First-principles data

rev-vdW-DF2 run on bare α-Al2O3(1-102), ordered monolayer of the amine C10H6F17N (R-NH2 → RNH2*, R = 1H,1H,2H,2H-perfluorodecyl), 2.74 molecules per nm², 2 per cell finished: number of gauche bonds in the tails = 1 per cell, mean number of bonds to the surface = 1 per molecule, mean bond length from the molecule's N to the surface's Al = 2.01 Å
HSE06-D3(BJ)//r2SCAN+rVV10 run on 4H-SiC(0001) with a monolayer of H (one on each outermost Si atom), etch step (*C)3Si• + CH3Cl(g) → (*C)3SiCl + CH3(g) (the dangling bond taking Cl from CH3Cl), cell area 0.98 nm² (remark: on the hexagonally stacked one of this polytype's two terraces) finished: calculated gap of the thin slab with its surface states (before the step) = 2.21 eV, highest occupied level of the slab (before the step, relative to vacuum) = -5.63 eV, lowest unoccupied level of the slab (before the step, relative to vacuum) = -3.42 eV, calculated gap of the thin slab with its surface states (at the transition state) = 1.68 eV, calculated gap of the thin slab with its surface states (after the step, with any gaseous product gone) = 3.42 eV, highest occupied level of the slab (after the step, with any gaseous product gone, relative to vacuum) = -6.67 eV
r2SCAN run on hexagonal VSi2 in #180, V_Si–Br complex, Br coordination: 5 V + 9 Si (remark: rough, from a coarse k-mesh) finished: relaxation volume = 6.5 Å³
HSE06 run on interstitial N atom in the vicinity of the SiO2/Si3N4 interface, 1.2 Å deep in the amorphous SiO2 measured from interface #1, number of bonds: 1 to N for charge +3 e, 3 to Si for charge -3 e (remark: one site in one model; its rebonding leaves an atom further out short of a bond; this method missed its lab check) finished: isotropic N-14 hyperfine coupling of the atom with the most spin (charge state +2) = 19.9 MHz
HSE06 on r2SCAN geometries run on amorphous Ga-Zn mixed oxide with a molar Ga-to-Zn ratio of 2:1, Ga atom (with a share of the trapped electrons; neighbours O at 1.88, 1.89 and 2.01 Å; nearest metal Zn at 2.39 Å; 3.34 Å from the defect) at interstitial H (charge -1; as a hydroxyl; nearest metals Ga at 2.5 Å, Zn at 2.6 Å, Ga at 2.7 Å, Zn at 2.7 Å and Zn at 2.9 Å) (remark: such values missed their lab check; a learned potential made the glass; metals trap two of the electrons; includes a lasting rearrangement of the glass) finished: quadrupole coupling C_Q of ⁷¹Ga = -32.2 MHz, field-gradient asymmetry η = 0.50
RPBE on rescaled rev-vdW-DF2 geometries run on outward diffusion of N at the W(110) surface, the most weakly bound atom of an adsorbed layer of 10.5 N atoms/nm² (6 per cell), with the others left on the surface, from its most stable site up to 2.15 Å deep to that on the surface (remark: not checked against measurements; the saddle leads to a state with another adatom moved) finished: overall barrier (without zero-point energy) = 1.14 eV
r2SCAN molecular dynamics run on O/Ru(0001) at a coverage of 1.3 atoms/nm², recoil ejection of Ru from the surface, kick along the outward normal to Ru, 9 Ru-Ru and 1 Ru-O bonds to the surface, 1.09 Å below the highest atom, 0.76 nm² cell at 0 K, one trajectory at 9.393 eV recoil finished: magnetic moment within the Ru's atomic spheres (at 131.2 fs) = 3.15 μB, magnetic moment within the Ru's atomic spheres (at 167.2 fs) = 3.25 μB, magnetic moment within the Ru's atomic spheres (at 209.2 fs) = 3.30 μB
LAK on r2SCAN geometries run on amorphous In-Ga-Zn oxide (In:Ga:Zn = 5:1:3), O atom (bonded to 2 In and 2 Zn; 2.91 Å from the defect) at an O vacancy holding two H (charge +2; as one H on metal and a hydroxyl; the missing O was bonded to 2 In, 1 Ga and 1 Zn; nearest metals In at 2.2 Å, Zn at 2.2 Å, In at 2.3 Å, Ga at 2.3 Å and In at 3.4 Å) (remark: such values missed their lab check; a learned potential made the glass) finished: quadrupole coupling C_Q of ¹⁷O = -2.05 MHz